LDA+U run on tetragonal MgCu₂GeSe₄ (#121), [001] axis strained by +3%, remaining dimensions unchanged finished: calculated minimum direct energy gap = 0.238 eV